DFT results

compound	symmetry	method	DOS at the Fermi level [per eV per atom]
GdRe4Si2	Pnnm	r2SCAN meta-GGA	0.37
La4Rh4Ge3	C2/c	r2SCAN meta-GGA	0.42
YCr2Fe10	Immm	r2SCAN meta-GGA	0.51
Fe2Pd8Bi	C2/m	r2SCAN meta-GGA	0.53